r2SCAN gives the Cs2KI3(11-20) surface (#164) (7.9 Å thick) a VBM depth below vacuum of 5.3 eV.
rMS-RPBEl gives a sheet of Mo5S7SeTe2 (remark: doubtful) a VBM depth below vacuum of 5.4 eV.